Computed values

InP (F-43m) with Y on 6.25% of the In sites (1.2×10²¹ cm⁻³), periodic array of neutral dopants, at the undoped r2SCAN+rVV10 lattice, no spin-orbit coupling by TASK on r2SCAN geometries (remark: not checked against measurements) -> mean energy of the second-lowest Y d level in the conduction band (above the valence band edge) 4.98 eV, bottom of the second-lowest Y d level in the conduction band (above the valence band edge) 4.56 eV, top of the second-lowest Y d level in the conduction band (above the valence band edge) 5.26 eV, filling of the second-lowest Y d level in the conduction band 0.0 %, share on Y of the second-lowest Y d level in the conduction band 32 %